First-principles data

- chalcopyrite AgGaS2 (I-42d), (110) surface, 8.2 Å film: HSE06@PBE calculated electronic band gap 2.87 eV; vs experiment: bulk AgGaS2 (I-42d): band gap 2.62 eV (298 K)
- MoSeTe (P3m1): rVV10 (remark: doubtful: the gap is so narrow that the bands may be crossed or inverted) calculated electronic band gap 0.08 eV
- Ga5AlN6 (Cm): HSE06@PBE calculated electronic band gap 3.56 eV
- rhombohedral MgZn4SSe4 (R3m): PBEsol calculated electronic band gap 1.37 eV
- InGaScAlO6 (Cm): PBE calculated electronic band gap 2.75 eV
- monoclinic Mg2ZnO3 (C2/m), (010) surface, 9.1 Å thick layer: PBE+D3(BJ) calculated electronic band gap 1.44 eV
- SnGeO4 (P21/c), (010) surface, 4.7 Å film: HSE06@PBE calculated electronic band gap 3.49 eV
- hexagonal Pt6Si2Ge (P-6): PBE calculated electronic band gap 0.00 eV
- SnZnSi2O6 (C2/c), (001) surface, 7.7 Å film: r2SCAN calculated electronic band gap 3.25 eV
- Ga4AlAs4Sb (Cm): HSE06 calculated electronic band gap 1.21 eV
- trigonal CaFCl (P3m1), nanosheet, 1 monolayer: rVV10 calculated electronic band gap 3.32 eV
- ScNbC2 (R-3m), (11-20) surface, 4.8 Å film: rev-vdW-DF2 calculated electronic band gap 0.00 eV
- monoclinic Na2PS3 (C2/m), (110) surface, 11.1 Å thick layer: LAK calculated electronic band gap 3.52 eV
- monoclinic CsHSO4 (P2_1/c): PBE0@PBE calculated electronic band gap 8.33 eV
- wurtzite CdSe (P6_3mc), (10-10) surface, 14.9 Å thick layer: HSE06@PBE calculated electronic band gap 1.83 eV; vs experiment: bulk CdSe (P63mc): band gap 1.74 eV (300 K)
- tetragonal LiAlO2 (P4/mmm): PBEsol calculated electronic band gap 3.93 eV
- tetragonal CoPtAl2 (P4/mmm), (110) surface, 8.5 Å thick layer: r2SCAN calculated electronic band gap 0.00 eV
- β-MgCl2, nanosheet, 3 layers thick: rVV10 calculated electronic band gap 5.60 eV; vs experiment: bulk MgCl2 (R-3m): band gap 9.2 eV
- orthorhombic W2MoSi6 (C222): HSE06 calculated electronic band gap 0.33 eV
- C14 SrMg2 (P63/mmc), (10-10) surface, 11.1 Å film: PBE calculated electronic band gap 0.00 eV
- trigonal KTlCl2 (P-3m1), (10-10) surface, 11.2 Å thick layer: HSE06@PBE calculated electronic band gap 4.59 eV
- collapsed tetragonal CaFe2As2 (I4/mmm), (101) surface, 3.7 Å thick layer: PBE (remark: doubtful) calculated electronic band gap 0.32 eV
- CdI2-type MgBr2: r2SCAN+rVV10 calculated electronic band gap 5.14 eV; vs experiment: band gap 8.2 eV
- tetragonal ordered InP0.5As0.5 (I-42d), (110) surface, 4.3 Å thick layer: PBE calculated electronic band gap 1.68 eV